{"compound": "α-Al₂O₃", "space_group": "R3̄c", "system": "lead replacing aluminum (Pb(Al)), charge -1, atom: Pb with 6 O at 2.19 to 2.47 Å, part of the defect", "method": "PBEsol ΔSCF on r²SCAN geometries", "remark": "such values missed their lab check, which had only other elements; the frozen core may make Pb's shifts too large", "core-level Pb 4f binding-energy shift (relative to Pb on Al's site at charge +1) [eV]": -2.61}